Computed values

Crystal & System & Functional & Remark & Hf 4f7/2 XPS binding energy referred to the vacuum level of the surface before adsorption and calibrated to a single measured peak [eV] \\
\hline
monoclinic HfO$_{2}$($\bar{1}$11) hydroxylated to 2.3 bridged and 2.3 terminal OH groups/nm² & surface Hf atom (bonded to 7 O; 1.9 Å below the adsorbate-free surface's top heavy atom) beside reacted F2 (split into 2 × F (on Hf)), coverage 0.76 per nm² & r2SCAN ΔSCF on r2SCAN+rVV10 geometries & its lab check passed, but had no case like this; its calibration, in a metal, may not carry over; other products may be lower; less sure for a transition metal in a compound & 21.59 \\